{"formula": "AlNiCoRu", "sg": "I-4m2", "case": "neutral interstitial B (B_{i}), 32-atom cell", "xc": "PBEsol", "mean density of states in a window of roughly ±0.4 eV centred on E_F [states/eV per atom]": 1.135, "spin polarization near E_F [%]": -21.13, "net spin magnetic moment per cell [μ_B]": 16.56, "maximum site-projected spin moment [μ_B]": 1.294}
{"formula": "NbSmNaKO5", "sg": "P4/nmm", "case": "neutral Na-on-K antisite (NaK), 36-atom cell, from the pure elements", "xc": "SCAN+rVV10", "remark": "doubtful: it includes the strain energy of another functional's geometry", "E_form [eV]": 0.2}
{"formula": "Ni8Co4Fe", "sg": "C2/m", "case": "(100) facet, 11.7 Å film", "xc": "HSE06", "remark": "doubtful: it includes the strain energy of another functional's geometry", "E_surf [J/m^2]": 2.0}
{"formula": "CuPt6Sb", "sg": "P4/mmm", "xc": "r²SCAN", "cell parameter a [Å]": 3.944, "cell length c [Å]": 7.969}
{"formula": "SrCa2WN4", "sg": "Pmn21", "case": "Ag substituting for Sr, 1 in 4", "xc": "HSE06", "calculated widest gap in the density of states around E_F [eV]": 2.646, "calculated electronic gap between occupied and empty levels [eV]": 0.683, "net spin magnetic moment per cell [μ_B]": 1, "maximum site-projected spin moment [μ_B]": 0.282}
{"formula": "Ca4Cd2AsPSb2", "sg": "Cm", "xc": "SCAN+rVV10", "ΔH_mix relative to Ca2CdAsSb (Cmc21) and Ca2CdPSb (Cmc21) [meV atom⁻¹]": 0.800}
{"formula": "PtFe3", "sg": "R-3m", "case": "(0001) facet, 4.3 Å film", "xc": "PBEsol", "mean density of states in a window of roughly ±0.2 eV centred on E_F [states/eV per atom]": 0.833, "spin polarization near E_F [%]": -49.37, "maximum site-projected spin moment [μ_B]": 2.958}
{"formula": "SnRh2Y", "sg": "P4/mmm", "xc": "HSE06", "mean density of states in a window of roughly ±0.4 eV centred on E_F [states/eV per atom]": 0.472}
{"formula": "InPt8Ca3", "sg": "Cm", "case": "Sc at the Ca position (ScCa) (next to 4 Ca and 12 Pt), 1 in 9", "xc": "vdW-DF3-opt2", "mean density of states in a window of roughly ±0.4 eV centred on E_F [states/eV per atom]": 0.501}
{"formula": "Zr2PtSi2", "sg": "P4/mbm", "case": "(100) surface, 12.7 Å film", "xc": "LDA", "E_vac − E_F [eV]": 3.8}
{"formula": "HP-clinoenstatite MgSiO3", "case": "Fe at the Si position (FeSi), 25% Fe", "xc": "PBEsol", "net spin magnetic moment per cell [μ_B]": 4, "maximum site-projected spin moment [μ_B]": 2.810}
{"formula": "Ba2SmCu3O6", "sg": "P4/mmm", "case": "N substituting for O (5-fold site), 1 in 24", "xc": "PBEsol", "cell parameter a [Å]": 3.848, "cell length c [Å]": 11.84, "mean distance between the dopant and the closest atom [Å]": 1.750, "relative change in volume per atom [%]": 0.329}
{"formula": "Mo2W2Nb3", "sg": "Fmmm", "xc": "r2SCAN+SOC", "mean density of states in a window of roughly ±0.4 eV centred on E_F [states/eV per atom]": 0.609}
{"formula": "ordered GeTe0.75Se0.25", "sg": "R-3m", "xc": "rVV10", "formation energy per atom [eV atom⁻¹]": -0.1}
{"formula": "CaFAt", "sg": "P4/nmm", "case": "nanosheet, 3 layers", "xc": "rVV10", "cleavage energy [J/m^2]": 0.3}
{"formula": "Mg2Rh", "sg": "Cmcm", "case": "(010) surface, 13.6 Å film", "xc": "HISS", "calculated bandgap [eV]": 0.0}
{"formula": "Sr2ZnPBi", "sg": "P2_1/m", "case": "(010) facet, 8.9 Å film", "xc": "N12", "electron affinity [eV]": 2.9}
{"formula": "Ir10NbZr", "sg": "C2/m", "xc": "BEEF-vdW", "mean density of states in a window of roughly ±0.4 eV centred on E_F [states/eV per atom]": 0.816}
{"formula": "BeCs4As2", "sg": "R-3m", "xc": "PET-OMAD-S (machine-learned potential)", "bulk modulus K [GPa]": 14}
{"formula": "Ca2LaCu", "sg": "P4mm", "case": "Au substituting for Cu, 1 in 8", "xc": "WC", "mean density of states in a window of roughly ±0.4 eV centred on E_F [states/eV per atom]": 1.138}
{"formula": "D019 AlTi3", "case": "(10-11) facet, 16.8 Å film", "xc": "HSE06", "calculated bandgap [eV]": 0.0, "expt.": "bulk AlTi3 (P63/mmc): band gap 0 eV (metallic, no gap)"}
{"formula": "Pd2ScMg2", "sg": "P-3m1", "case": "(11-20) facet, 9.0 Å film", "xc": "PBEsol", "E_vac − E_F [eV]": 3.8}
{"formula": "Sn2CuAu", "sg": "P3m1", "xc": "SOGGA", "mean density of states in a window of roughly ±0.4 eV centred on E_F [states/eV per atom]": 0.351}
{"formula": "AlAuS2", "sg": "P4_2/m", "case": "neutral vacancy on the Au sublattice (VAu), 32-atom cell, from the pure elements", "xc": "HSE06", "remark": "doubtful: it includes the strain energy of another functional's geometry", "E_form [eV]": 1.8}
{"formula": "NbOBr2", "sg": "C2", "case": "nanosheet, 1 layer", "xc": "r2SCAN+D3(BJ)-ATM", "formation energy per atom [eV atom⁻¹]": -1.9}
{"formula": "Pt3SrSi2", "sg": "P6/mmm", "case": "Sb at the Si position (SbSi), 16.7% Sb", "xc": "HSE06", "mean density of states in a window of roughly ±0.4 eV centred on E_F [states/eV per atom]": 0.390}
{"formula": "NiAs-type BaO", "sg": "P6_3/mmc", "case": "Ti at the Ba position (TiBa), 1 in 18", "xc": "HISS", "calculated widest gap in the density of states around E_F [eV]": 3.025, "calculated electronic gap between occupied and empty levels [eV]": 1.492, "expt.": "undoped BaO (Fm-3m): band gap 4.2 eV (single crystal)"}
{"formula": "ZnLa2Ca", "sg": "P4mm", "case": "(110) facet, 10.3 Å film", "xc": "rev-vdW-DF2", "E_vac − E_F [eV]": 2.9}
{"formula": "Sn2La6NO", "sg": "Fm-3m", "case": "C at the N position (CN), 1 in 4", "xc": "HSE06", "ΔE_sub [eV]": 2.3}
{"formula": "Al8Fe5", "sg": "I-43m", "case": "As at the Al position (AsAl) (12-fold site), 1 in 16", "xc": "PBEsol+DMFT", "largest persistent d-electron local moment in the paramagnet [μ_B]": 1.513, "maximum instantaneous local moment of a d shell [μ_B]": 2.140}
{"formula": "Au2CaSi2", "sg": "I4/mmm", "xc": "rev-vdW-DF2", "mean density of states in a window of roughly ±0.4 eV centred on E_F [states/eV per atom]": 0.298}
{"formula": "Al5CuTi6", "sg": "Cmmm", "case": "Hf at the Ti position (HfTi) (next to 6 Al, 2 Cu and 4 Ti), 1 in 18", "xc": "r²SCAN", "ΔE_sub [eV]": 0.3}